the reaction Ir(acac)(CO)2* → Ir(acac)(CO)* + CO* on Ir(211) precovered with 2.2 B per nm², 1.82 nm² cell, acac: acetylacetonate by rev-vdW-DF2 => Ir-C distance in the transition state (breaking bond) 2.64 Å, magnitude of the transition state's imaginary frequency (rigid slab) 61 cm-1, net Bader charge on the adsorbate in the transition state -0.13 e, zero-point correction to the forward barrier -0.02 eV